Calculated properties

K2TaNbO6 (Amm2) by r2SCAN meta-GGA => theoretical lowest direct bandgap 2.385 eV
In4Se3S (P3m1), +6.75% shear strain between [11-20] and [0001] by LAK => theoretical lowest direct bandgap 1.243 eV
Ga4Al3As6Bi (I-4m2) by MACE-MPA-0 (machine-learned potential) => lowest q = 0 optical phonon frequency ν$_{opt}$ (minus sign if imaginary) 37.71 cm-1
Zr$_{3}$CN (R$\bar{3}$), +0.8% uniaxial strain parallel to [0001] by r2SCAN meta-GGA => strain averaged over the two transverse directions -0.190 %
ZrN (P63/mmc), +0.5% uniaxial strain along [0001] by rev-vdW-DF2 => lowest q = 0 optical phonon frequency ν$_{opt}$ (minus sign if imaginary) 174.3 cm-1
tungsten molybdenum nitride (WMoN$_{2}$) (P3m1), -1% isotropic strain within the (10$\bar{1}$0) plane by GGA-PBE => theoretical VBM–CBM gap 0.00 eV
iron manganese boride (Fe$_{3}$MnB$_{2}$) (Fmm2) by PET-OMat-S (machine-learned potential) => K$_{0}$ 155 GPa
H$_{2}$TaNbO$_{6}$ (R3) by GGA-PBEsol => atomic volume 8.9 Å3/atom
In$_{4}$SbP$_{3}$ (P$\bar{4}$3m) by HSE06 hybrid DFT => theoretical lowest direct bandgap 0.649 eV
BAlAsSb (R3m) by GGA-PBE (remark: without LO-TO splitting) => highest phonon wavenumber at q = 0 (without LO–TO splitting) 530 cm-1
mercury manganese sulfide (HgMnS$_{2}$) (Cm), at the lattice parameters of CdMnS$_{2}$ by AM05 => largest local magnetic moment (spin contribution) 4.165 Bohr magnetons
PbSi$_{2}$CGe$_{2}$ (Imm2), at the lattice parameters of SnSi$_{2}$CGe$_{2}$ by r2SCAN meta-GGA => near-Fermi-level density of states (DOS, window half-width ≈ 0.2 eV) 0.015 states/eV per atom
intermetallic Fe$_{2}$Pt (R32) by vdW-DF => atomic volume 14.1 Å3/atom
lead aluminum hafnium oxide (PbAl$_{2}$HfO$_{6}$) (P4/mmm), at 2 GPa by GGA-PBEsol => average electron effective mass 0.48 mₑ
chromium tantalum nitride (CrTaN$_{2}$) (P4/mmm) by r2SCAN meta-GGA => near-Fermi-level density of states (DOS, window half-width ≈ 0.2 eV) 0.415 states/eV per atom, mean magnitude of the group velocity on the Fermi surface 6.470 10⁵ m/s, spin polarisation in the vicinity of the Fermi level 21.71 %, largest local magnetic moment (spin contribution) 3.036 Bohr magnetons
In7AlP2As6 (Pm) by GGA-PBE => theoretical VBM–CBM gap 0.00 eV